Calculated properties

| Formula | Space group | Method | Calculated band gap Eg [eV] |
|---|---|---|---|
| Cu1 Ge2 Li1 Te3 | Cm | hybrid DFT (HSE06) | 1.27 |
| Ge2 Hg1 O5 | C2/c | hybrid DFT (HSE06) | 2.63 |
| Cu10 Mn2 S7 | Cc | hybrid DFT (HSE06) | 1.99 |
| Ca1 Li2 Nb4 O8 | P2/m | DD-r2SCANH with spin-orbit coupling | 2.26 |